According to mBEEF, AgLaSeTe [R3̄m] has a computed minimum direct band gap of 1.821 eV. At the BEEF-vdW level, a (112̄0) slab of ordered Sr₀.₅Ca₀.₅ZnSi [P3̄m1] (8.4-Å-thick slab) shows a computed minimum direct band gap of 0.571 eV. According to DFT-HSE06, a (101̄0) slab of Pb₃MgS₂Se₂ [R3̄m] (4.7-Å-thick slab) has a computed minimum direct band gap of 2.271 eV. At the DFT-HSE06 level, a (010) slab of ordered Cs₀.₅K₀.₅C [Pnma] (11.7-Å-thick slab) shows a computed minimum direct band gap of 3.394 eV.